Computed values

Calculations on P-doped 4H-SiC (P6₃mc, 0.781% of C sites substituted, 3.8×10²⁰ cm⁻³) (periodic array of neutral dopants, site beside 4 Si (quasi-cubic), at the undoped r2SCAN lattice, site symmetry 3m) with DFT-r2SCAN (remark: not checked against measurements; another form is close in energy, and other methods may prefer it) yield a SOC-induced change in E_F − E_CBM (undoped host, rigid-band approximation, same electron concentration) of 0.000 eV.
With DFT-r2SCAN, we obtain for Si3Ge (P-4m2) with a substitutional B concentration of 7.5×10²⁰/cm³ (6.25% of Ge lattice sites) (ordered alloy, periodic dopants in charge state q = 0, undoped lattice parameters from r2SCAN) (remark: not checked against measurements) a Δ(E_V − E_F) due to SOC for the undoped host with rigid bands at the same hole concentration p of 0.036 eV.